Calculated properties

Ti5Nb3C2N6 in Pm, neutral C vacancy (next to 4 Nb and 2 Ti), 32-atom cell | HSE | density of states within about 0.4 eV of the Fermi level: 0.324 states/eV per atom
SrAl3Si in I4mm | HSEsol | density of states within about 0.4 eV of the Fermi level: 0.311 states/eV per atom
tetragonal Al3 La2 Zn5 in P-4m2 | SOGGA | density of states within about 0.4 eV of the Fermi level: 0.456 states/eV per atom
orthorhombic Au1 Ta2 in Fmmm, Zr-for-Ta substitution, 5.56% Zr substitution | GGA-PBEsol | density of states within about 0.4 eV of the Fermi level: 0.669 states/eV per atom